DFT results

r2SCAN predicts that Mg₃Zr₂Ti₂ (Cmmm, No. 65) has a formation energy from the elements of 0.10 eV per atom.
r²SCAN+rVV10 predicts that C7H10ClN (Pca21) has a formation energy from the elements of -0.20 eV per atom.